Calculated properties

When Cr(110) on HfSiO4(100) (zircon structure) is calculated with r2SCAN+rVV10 (remark: this method failed a lab check: a work of adhesion's change between two substrates), the work of separation is 1.41 J/m², the work of adhesion (at most twice the metal's surface energy) is 1.41 J/m² and the contact angle is 123 degrees.
We ran r2SCAN+rVV10 on Pm-3m NdHg(100) on Pmc21 ScAlN2(010) [wurtzite (10-10)] (remark: this method failed a lab check: work of separation) and found that its work of separation is 2.19 J/m².
When orthorhombic NiGe (101) grown on hexagonal ThNi2 (10-11) is calculated with r2SCAN+rVV10, the work of separation is 3.10 J/m², the shortest distance across is 2.37 Å and the contact potential is 1.33 eV.
When monolayer PbI2 contacted by CoSi2 (111) is calculated with r2SCAN+rVV10 with HSE06 band edges (remark: this method failed a lab check: a barrier's change between two contacts, against spectra), the hole barrier is 1.875 eV.
When cubic ZrN (100)/rhombohedral YOF (0001) is calculated with r2SCAN+rVV10 with HSE06 band edges (remark: this method failed a lab check: a barrier's change between two metals on one substrate), the electron barrier is 1.00 eV and the hole barrier is 5.66 eV.
When the amorphous Y0.9La0.1O0.91N0.39/monolayer MoS2 insulator-semiconductor interface is calculated with dielectric-dependent PBE0 (remark: a learned potential made the glass; this method failed its lab check), the computed insulator gap is 3.522 eV.
When tetragonal PbTiO3 (210) grown on tetragonal Ba3TiS5 (001) is calculated with r2SCAN+rVV10, the work of separation is 1.39 J/m², the shortest distance across is 2.24 Å and the interface dipole is 0.97 eV.
We ran r2SCAN+rVV10 on tetragonal IrO2 (110) grown on cubic SrO (100) and found that its shortest distance across is 1.94 Å and its interface dipole is 2.79 eV.
When the amorphous P0.9Ta0.1O2.5/GaN insulator-semiconductor interface is calculated with dielectric-dependent PBE0 (remark: a learned potential made the glass), the computed insulator gap is 8.407 eV.
We ran r2SCAN+rVV10 on Fm-3m Rh(100) on Fm-3m MgS(100) (remark: this method failed a lab check: work of separation) and found that its work of separation is 1.64 J/m².
We ran r2SCAN meta-GGA on ZrGa on top of InGaP2 (001) and found that its interface energy is -0.54 J/m².
When tetragonal BaAu2O4 (101) grown on monoclinic Y2Si2O7 (110) is calculated with r2SCAN+rVV10, the work of separation is 0.97 J/m², the shortest distance across is 2.01 Å and the interface dipole is -2.13 eV.
We ran r2SCAN+rVV10 on cubic MgAg (110) grown on orthorhombic Ag2GeS3 (100) and found that its shortest distance across is 2.57 Å and its interface dipole is -0.62 eV.
We ran r2SCAN+rVV10 on trigonal HfS2 (0001) grown on orthorhombic Zn2SnO4 (101) [spinel (111)] and found that its work of separation is 0.62 J/m², its shortest distance across is 2.19 Å and its interface dipole is 0.27 eV.
We ran r2SCAN meta-GGA on the Pt3Ta/amorphous SiO2 interface (remark: a learned potential made the glass) and found that its effective work function is 4.768 eV, its work function of the parted electrode is 4.919 eV and its unrelaxed work of separation is 0.660 J/m².
When MgIr2 on top of GaSb (001) is calculated with r2SCAN meta-GGA, the interface energy is 0.52 J/m².